First-principles data

orthorhombic HfZrO4 (Pmmn, #59), -0.5% axial strain in the [100] direction by PBE => calculated Eg^dir 4.196 eV